Simulation summary

r2SCAN ΔSCF gives an In atom (neighbours O at 2.05, 2.08, 2.13, 2.20 and 2.26 Å; nearest metal Zn at 3.10 Å; 2.15 Å from the defect) at an O vacancy (charge +2; the missing O was bonded to 2 In, 1 Ga and 1 Zn; nearest metals Ga at 2.0 Å, Zn at 2.0 Å, In at 2.2 Å, In at 2.7 Å and In at 2.8 Å) in low-density a-InGaZnO₄ (ρ = 5.53 g/cm³) (remark: not checked against measurements; a learned potential made the glass; without the cell's charged background, about 0.2 eV higher per unit of positive charge) an In 3d chemical shift in binding energy, referenced to the average of all In sites in the defect-free film of 0.59 eV.
LAK ΔSCF on r2SCAN geometries gives a metal with a share of the trapped electrons at interstitial H (charge -1; with two electrons trapped on metals) in amorphous In-Ga-Zn oxide (In:Ga:Zn = 3:1:2) (remark: not checked against measurements; a learned potential made the glass; without the cell's charged background, about 0.2 eV higher per unit of positive charge; most sites may ionize in a larger cell; some sites aren't minima in HSE06; some sites include a lasting rearrangement of the glass; most sites are probably less stable than at charge +1) an In 3d BE shift vs. the defect-free film's In mean (average of 28 In sites) of -0.45 eV, a minimum In 3d core-level binding-energy shift over 28 In sites (relative to the In mean in the defect-free film) of -1.18 eV, a highest In 3d core-level shift among 28 In sites, relative to the mean In 3d binding energy of the defect-free film of 0.00 eV, an In 3d ⟨ΔE_b⟩ over the 10 sites with bonds to 3 O (zero at the mean In binding energy of the film without defects) of -0.48 eV, an In 3d ⟨ΔE_b⟩ over the 12 sites with bonds to 4 O (zero at the mean In binding energy of the film without defects) of -0.42 eV and an In 3d ⟨ΔE_b⟩ over the 6 sites with bonds to 5 O (zero at the mean In binding energy of the film without defects) of -0.47 eV.
r2SCAN ΔSCF predicts that the V_O-F_O associate in bixbyite indium(III) oxide (Ia-3, cubic) (charge +1, atom: In with 4 O at 2.12 to 2.28 Å and 1 F at 2.52 Å, 1.9 Å from the defect) (remark: such values missed their lab check, which had only other elements; less sure, as charge may have moved towards the hole) has an In 3d BE shift referenced to the same crystallographic site in the pristine host of 0.13 eV, an In 3d binding energy minus its site-averaged value in the defect-free lattice of 0.14 eV and a ΔE_B(In 3d) due to final-state effects (vs. the same site in the pristine host) of -0.76 eV.
HSE06 ΔSCF gives an In atom (bonded to 5 O at 2.06 to 2.38 Å; 2.5 Å from the defect's centre; 0.9 Å into the bixbyite In2O3 from the interface) at an O vacancy (charge +2; 1.2 Å into the amorphous Al2O3 from the interface) in a stack of a-Al₂O₃ on bixbyite-type In₂O₃(001) (remark: atoms' shifts narrowly missed their lab check; one small model of the interface) a core-level In 3d binding-energy shift (relative to the mean line inside the bixbyite In2O3 without the defect) of 1.20 eV.
LAK ΔSCF on r2SCAN geometries predicts that an In atom (with a share of the trapped electrons; neighbours O at 2.10, 2.12, 2.13, 2.28 and 2.44 Å; nearest metal In at 3.20 Å; 2.17 Å from the defect) at an O vacancy (charge 0; the missing O was bonded to 2 In and 2 Zn; nearest metals In at 1.8 Å, In at 2.2 Å, Zn at 2.4 Å, Zn at 3.0 Å and Zn at 3.4 Å) in amorphous In-Ga-Zn oxide (In:Ga:Zn = 1:1:4) (remark: not checked against measurements; a learned potential made the glass; it may ionize in a larger cell) has an In 3d chemical shift in binding energy, referenced to the average of all In sites in the defect-free film of -0.41 eV.
LAK ΔSCF on r2SCAN geometries gives an In atom (neighbours O at 2.06, 2.12, 2.13, 2.13 and 2.27 Å; nearest metal Zn at 2.90 Å) in amorphous phase of In-Ga-Zn-O with 1:1:2 cation stoichiometry (pristine, quenched model 2) (remark: not checked against measurements; a learned potential made the glass) an In 3d chemical shift in binding energy, referenced to the average of all In sites in the defect-free film of -0.23 eV.
LAK ΔSCF on r2SCAN geometries predicts that an In atom (neighbours O at 2.07, 2.07, 2.12, 2.16 and 2.23 Å; nearest metal In at 3.07 Å; 2.5 Å from the defect) at an O vacancy (charge +2; the missing O was bonded to 2 In, 1 Ga and 1 Zn; nearest metals Zn at 2.1 Å, In at 2.5 Å, In at 2.5 Å, Ga at 2.7 Å and In at 3.5 Å) in amorphous phase of In-Ga-Zn-O with 3:1:1 cation stoichiometry (remark: not checked against measurements; a learned potential made the glass; includes a lasting rearrangement of the glass; without the cell's charged background, about 0.2 eV higher per unit of positive charge) has an In 3d chemical shift in binding energy, referenced to the average of all In sites in the defect-free film of 0.08 eV.
LAK ΔSCF on r2SCAN geometries gives an In atom (with a share of the trapped electrons; neighbours O at 2.06, 2.20, 2.32, 2.38 and 2.46 Å; nearest metal In at 2.96 Å; 2.99 Å from the defect) at interstitial H (charge -1; as a hydroxyl; nearest metals In at 2.4 Å, In at 2.5 Å, Ga at 2.8 Å, In at 2.9 Å and In at 3.0 Å) in amorphous In-Ga oxide (In:Ga = 1:1) (remark: not checked against measurements; a learned potential made the glass; it may ionize in a larger cell; metals trap two of the electrons, and in HSE06 such forms are almost never as stable as charge +1; includes a lasting rearrangement of the glass; without the cell's charged background, about 0.2 eV higher per unit of positive charge) an In 3d chemical shift in binding energy, referenced to the average of all In sites in the defect-free film of -0.70 eV.
LAK ΔSCF on r2SCAN geometries predicts that an In atom (with a share of the trapped electrons; neighbours O at 2.07, 2.08, 2.11 and 2.19 Å; nearest metal In at 3.15 Å; 3.18 Å from the defect) at interstitial H (charge -1; as a hydroxyl; nearest metals In at 2.4 Å, In at 2.7 Å, In at 2.7 Å, In at 2.8 Å and In at 3.0 Å) in a-InGaO (In:Ga = 1:2) (remark: not checked against measurements; a learned potential made the glass; it may ionize in a larger cell; metals trap two of the electrons, and in HSE06 such forms are almost never as stable as charge +1; includes a lasting rearrangement of the glass; without the cell's charged background, about 0.2 eV higher per unit of positive charge) has an In 3d chemical shift in binding energy, referenced to the average of all In sites in the defect-free film of -0.28 eV.
HSE06 ΔSCF on r2SCAN geometries gives an In atom (neighbours O at 2.07, 2.13, 2.19, 2.20 and 2.25 Å; H at 1.85 Å; nearest metal In at 3.13 Å; 1.85 Å from the defect) at interstitial H (charge -1; as H on metal; nearest metals In at 1.9 Å, Ga at 2.4 Å, In at 2.6 Å, Ga at 2.9 Å and In at 3.0 Å) in a-InGaO (In:Ga = 2:1) (remark: not checked against measurements; a learned potential made the glass; usually not the lowest form at this charge; without the cell's charged background, about 0.2 eV higher per unit of positive charge) an In 3d chemical shift in binding energy, referenced to the average of all In sites in the defect-free film of -0.72 eV.
PBEsol ΔSCF on r2SCAN geometries gives In on Zn's site next to Mg on Zn's site in wurtzite ZnO (P63mc) (charge +1, atom: In with 4 O at 2.06 to 2.07 Å, part of the defect) (remark: such values missed their lab check, which had only other elements) an In 3d core-level binding energy shift relative to substitutional In on the Zn site in charge state +1 of 0.01 eV.
HSE06 ΔSCF on r2SCAN geometries gives an In atom (neighbours O at 2.12, 2.13, 2.22, 2.27 and 2.44 Å; H at 1.88 Å; nearest metal In at 3.14 Å; 1.88 Å from the defect) at an O vacancy holding one H (charge +1; as H on metal; the missing O was bonded to 4 In; nearest metals In at 2.0 Å, In at 2.4 Å, In at 2.5 Å, In at 2.6 Å and In at 3.2 Å) in a-InGaO (In:Ga = 3:1) (remark: not checked against measurements; a learned potential made the glass; without the cell's charged background, about 0.2 eV higher per unit of positive charge) an In 3d chemical shift in binding energy, referenced to the average of all In sites in the defect-free film of 0.16 eV.
HSE06 ΔSCF on r2SCAN geometries gives an In atom (neighbours O at 2.08, 2.12, 2.18 and 2.31 Å; H at 1.80 Å; nearest metal In at 3.17 Å; 1.8 Å from the defect) at an O vacancy holding one H (charge -1; as H on metal; the missing O was bonded to 4 In; nearest metals In at 2.2 Å, In at 2.4 Å, In at 2.5 Å, In at 2.6 Å and In at 2.6 Å) in amorphous In-Ga-Zn oxide (In:Ga:Zn = 10:1:1) (remark: not checked against measurements; a learned potential made the glass; it may ionize in a larger cell; metals trap two of the electrons, and in HSE06 such forms are almost never as stable as charge +1; without the cell's charged background, about 0.2 eV higher per unit of positive charge) an In 3d chemical shift in binding energy, referenced to the average of all In sites in the defect-free film of 0.20 eV.
HSE06 ΔSCF gives an In atom (bonded to 5 O at 2.04 to 2.23 Å; 2.4 Å from the defect's centre; 2.5 Å into the amorphous In3GaZn2O8 from the interface) at an O vacancy (charge +2; 1.6 Å into the amorphous In3GaZn2O8 from the interface) in a stack of bilayer of a-HfO₂ on top of a-In₃GaZn₂O₈ (remark: atoms' shifts narrowly missed their lab check; one small model of the interface; includes a wider rearrangement of the stack) an E_B(In 3d, with defect) − E_B(In 3d, same atom without defect) of 0.72 eV.
LAK ΔSCF on r2SCAN geometries gives an In atom (with a share of the trapped electrons; neighbours O at 2.13, 2.25, 2.43 and 2.45 Å; nearest metal Zn at 2.62 Å; 3.02 Å from the defect) at interstitial H (charge -1; as a hydroxyl; nearest metals Ga at 2.4 Å, Zn at 2.5 Å, Zn at 2.5 Å, Ga at 2.8 Å and In at 3.0 Å) in amorphous phase of In-Ga-Zn-O with 1:4:1 cation stoichiometry (remark: not checked against measurements; a learned potential made the glass; it may ionize in a larger cell; metals trap two of the electrons, and in HSE06 such forms are almost never as stable as charge +1; without the cell's charged background, about 0.2 eV higher per unit of positive charge) an In 3d chemical shift in binding energy, referenced to the average of all In sites in the defect-free film of -0.86 eV.
r2SCAN ΔSCF gives an In atom (with a share of the trapped electrons; neighbours O at 2.15, 2.18, 2.19 and 2.28 Å; nearest metal In at 2.81 Å; 3.21 Å from the defect) at interstitial H (charge -1; as a hydroxyl; nearest metals Ga at 2.3 Å, In at 2.4 Å, In at 2.6 Å, Zn at 2.7 Å and In at 2.7 Å) in amorphous phase of In-Ga-Zn-O with 4:1:1 cation stoichiometry (remark: not checked against measurements; a learned potential made the glass; metals trap two of the electrons, and in HSE06 such forms are almost never as stable as charge +1; without the cell's charged background, about 0.2 eV higher per unit of positive charge) an In 3d chemical shift in binding energy, referenced to the average of all In sites in the defect-free film of -0.27 eV.
r2SCAN ΔSCF predicts that an In atom (with a share of the trapped electrons; neighbours O at 2.17, 2.18 and 2.44 Å; H at 2.10 Å; nearest metal In at 3.03 Å; 1.89 Å from the defect) at an O vacancy holding one H (charge -1; as H on metal; the missing O was bonded to 2 In and 1 Ga; nearest metals In at 1.9 Å, Ga at 2.1 Å, In at 2.3 Å, Zn at 2.7 Å and Zn at 3.2 Å) in amorphous phase of In-Ga-Zn-O with 2:1:1 cation stoichiometry (remark: not checked against measurements; a learned potential made the glass; it may ionize in a larger cell; metals trap two of the electrons, and in HSE06 such forms are almost never as stable as charge +1; without the cell's charged background, about 0.2 eV higher per unit of positive charge) has an In 3d chemical shift in binding energy, referenced to the average of all In sites in the defect-free film of -0.41 eV.
HSE06 ΔSCF on r2SCAN geometries predicts that an In atom (neighbours O at 2.06, 2.07, 2.10 and 2.15 Å; H at 1.87 Å; nearest metal In at 3.32 Å; 1.87 Å from the defect) at an O vacancy holding one H (charge -1; as H on metal; the missing O was bonded to 3 In and 1 Ga; nearest metals Ga at 1.6 Å, In at 1.7 Å, In at 2.3 Å, In at 2.5 Å and Ga at 3.7 Å) in amorphous phase of In-Ga-Zn-O with 3:2:1 cation stoichiometry (remark: not checked against measurements; a learned potential made the glass; it may ionize in a larger cell; metals trap two of the electrons, and in HSE06 such forms are almost never as stable as charge +1; without the cell's charged background, about 0.2 eV higher per unit of positive charge) has an In 3d chemical shift in binding energy, referenced to the average of all In sites in the defect-free film of -0.06 eV.
LAK ΔSCF on r2SCAN geometries gives an In atom (with a share of the trapped electrons; neighbours O at 2.08, 2.19 and 2.37 Å; nearest metal Ga at 2.71 Å; 2.96 Å from the defect) at an O vacancy holding one H (charge -1; as H on metal; the missing O was bonded to 1 In and 2 Ga; nearest metals Ga at 1.8 Å, Ga at 2.0 Å, Ga at 2.8 Å, In at 3.0 Å and Zn at 3.3 Å) in amorphous phase of In-Ga-Zn-O with 1:3:2 cation stoichiometry (remark: not checked against measurements; a learned potential made the glass; metals trap two of the electrons, and in HSE06 such forms are almost never as stable as charge +1; includes a lasting rearrangement of the glass; without the cell's charged background, about 0.2 eV higher per unit of positive charge) an In 3d chemical shift in binding energy, referenced to the average of all In sites in the defect-free film of -0.30 eV.
LAK ΔSCF on r2SCAN geometries gives an In atom (with a share of the trapped electrons; neighbours O at 2.11, 2.13 and 2.17 Å; nearest metal Zn at 2.63 Å; 1.23 Å from the defect) at an O vacancy (charge 0; the missing O was bonded to 1 In and 2 Zn; nearest metals In at 1.2 Å, Zn at 2.3 Å, Zn at 2.4 Å, In at 3.0 Å and Zn at 3.1 Å) in amorphous phase of In-Ga-Zn-O with 2:1:3 cation stoichiometry (remark: not checked against measurements; a learned potential made the glass; includes a lasting rearrangement of the glass) an In 3d chemical shift in binding energy, referenced to the average of all In sites in the defect-free film of -0.06 eV.
LAK ΔSCF on r2SCAN geometries gives an In atom (neighbours O at 2.12, 2.13, 2.19, 2.31 and 2.59 Å; H at 1.82 Å; nearest metal In at 3.19 Å; 1.82 Å from the defect) at an O vacancy holding two H (charge 0; as two H on metals; the missing O was bonded to 4 In; nearest metals In at 2.1 Å, In at 2.2 Å, In at 2.7 Å, In at 3.0 Å and In at 3.5 Å) in a-InZnO (In:Zn = 2:1) (remark: not checked against measurements; a learned potential made the glass; the structure isn't a minimum in HSE06) an In 3d chemical shift in binding energy, referenced to the average of all In sites in the defect-free film of 0.15 eV.
r2SCAN ΔSCF gives an In atom (with a share of the trapped electrons; neighbours O at 2.13, 2.23 and 2.39 Å; nearest metal In at 2.99 Å; 3.69 Å from the defect) at interstitial H (charge -1; as a hydroxyl; nearest metals Zn at 2.1 Å, In at 2.5 Å, In at 2.5 Å, In at 2.6 Å and In at 3.2 Å) in amorphous In-Zn oxide (In:Zn = 5:1) (remark: not checked against measurements; a learned potential made the glass; it may ionize in a larger cell; metals trap two of the electrons, and in HSE06 such forms are almost never as stable as charge +1; without the cell's charged background, about 0.2 eV higher per unit of positive charge) an In 3d chemical shift in binding energy, referenced to the average of all In sites in the defect-free film of -0.12 eV.
r2SCAN ΔSCF gives the Siᵢ-In_Si associate in Si (silicon) (charge +1, atom: In with 5 Si at 2.42 to 2.72 Å, part of the defect) (remark: such values missed their lab check, which had only other elements; one k-point can split like atoms by about 0.3 eV) an In 3d core-level binding energy shift relative to substitutional In on the Si site in charge state -1 of 1.62 eV, an initial-state contribution to the In 3d core-level shift relative to substitutional In on the Si site in charge state -1 of 1.64 eV and a final-state component of the In 3d CLS (vs. In_Si with q = -1) of -0.02 eV.
HSE06 ΔSCF on r2SCAN geometries predicts that an In atom (with a share of the trapped electrons; neighbours O at 2.09, 2.17, 2.19 and 2.38 Å; nearest metal In at 2.78 Å; 2.77 Å from the defect) at interstitial H (charge -1; as a hydroxyl; nearest metals Zn at 2.4 Å, In at 2.6 Å, In at 2.8 Å, In at 2.9 Å and In at 3.1 Å) in amorphous phase of In-Ga-Zn-O with 5:1:6 cation stoichiometry (remark: not checked against measurements; a learned potential made the glass; metals trap two of the electrons, and in HSE06 such forms are almost never as stable as charge +1; includes a lasting rearrangement of the glass; without the cell's charged background, about 0.2 eV higher per unit of positive charge) has an In 3d chemical shift in binding energy, referenced to the average of all In sites in the defect-free film of -0.14 eV.
PBEsol ΔSCF on HSE06 geometries gives an In atom (bonded to 5 O at 2.01 to 2.35 Å; 6.2 Å into the amorphous InGa3Zn2O8 from the interface) in a stack of bilayer of a-Al₂O₃ on top of a-InGa₃Zn₂O₈ (remark: atoms' shifts narrowly missed their lab check; one small model of the interface) an In 3d core-level shift with respect to the mean binding energy in the a-InGa₃Zn₂O₈ interior of -0.07 eV, an initial-state (IS) term of the In 3d core-level shift (CLS) with the mean line inside the amorphous InGa₃Zn₂O₈ taken as zero of -0.04 eV and a screening contribution to the In 3d binding energy shift relative to the average in the amorphous InGa₃Zn₂O₈ interior of -0.03 eV.
r2SCAN ΔSCF on HSE06 geometries gives an In atom (bonded to 4 P at 2.53 Å; 2.1 Å into the In0.5Ga0.5P from the interface) in a stack of In₀.₅Ga₀.₅P grown pseudomorphically on GaAs(001) (remark: atoms' shifts narrowly missed their lab check; one small model of the interface; the alloy is an ordered stand-in) an In 3d core-level shift with respect to the mean binding energy in the In₀.₅Ga₀.₅P interior of -0.01 eV.
HSE06 ΔSCF on r2SCAN geometries predicts that an In atom (neighbours O at 2.03, 2.08, 2.13 and 2.14 Å; nearest metal Zn at 2.94 Å; 2.15 Å from the defect) at an O vacancy (charge +2; the missing O was bonded to 4 In; nearest metals In at 2.1 Å, In at 2.2 Å, In at 2.4 Å, In at 2.8 Å and Zn at 3.0 Å) in amorphous In-Zn oxide (In:Zn = 1:2) (remark: not checked against measurements; a learned potential made the glass; includes a lasting rearrangement of the glass; without the cell's charged background, about 0.2 eV higher per unit of positive charge) has an In 3d chemical shift in binding energy, referenced to the average of all In sites in the defect-free film of 0.60 eV.